Computed values

Calculations on tetragonal ordered Mg0.5Zn0.5Te (#115) (biaxially strained by -1.5% in the (001) plane) with r²SCAN+D4 yield a mean atomic volume of 30.3 A^3/atom. Calculations on orthorhombic Pd5Ag3 intermetallic (#65) ([010] axis strained by +1.6%, remaining dimensions unchanged) with rMS-RPBEl yield an electronic density of states near the Fermi level (within about 0.2 eV) of 0.815 states/eV per atom, a strain energy Es of 2.154 meV per atom and a longitudinal stress in uniaxial tension (+) or compression (−) of 2.829 GPa.